Calculated properties

Formula, System, Theory, Remark, C_Q(³⁹K) [MHz], Site spin magnetisation (Voronoi-cell integration) [electrons]
α-quartz SiO2, "defect pair of interstitial potassium and a germanium-on-silicon substitution, charge 0, spin 1/2, about C1 symmetry, nucleus: K with 8 O at 2.43 to 2.88 Å, part of the defect, 3.09 Å from the atom with the most spin", r2SCAN on HSE06 geometries, this charge is never the stable one, -4.93, 0.001